crystal  space group  case  functional  remark  defect formation energy [eV]
monoclinic Ba$_{2}$AlTe$_{4}$  P2$_{1}$/m  neutral Al vacancy defect (VAl), 28-atom supercell, elemental reference states  DFT-PBEsol  doubtful  3.29